First-principles data

Compound  Case  Theory  Remark  Harmonic frequency [1/cm]
clean, 2×1-reconstructed (001) face of silicon  band of the twist of SiH2 bonded to C and Si (one mode per cell) at the reacting site after the step Si2H6(g) → Si2H5* + H* (at the two atoms of one dimer (bare Si and bare C)), A_cell = 2.4 nm²  DFT (PBEsol)  the product may have lower forms  729
low-cristobalite SiO2(101) (single-silanol coverage: 4.9 nm⁻²)  band of the scissor of CH2 bonded to two C (mixed with the antisymmetric deformation of CH3 bonded to C; one mode per cell) at the reacting site after the step O-H* + Si(nPr)Cl3 → O-Si(nPr)Cl2* + HCl, A_cell = 1.6 nm²  r2SCAN+rVV10  such values missed their lab check in r2SCAN+rVV10; the product may have lower forms  1478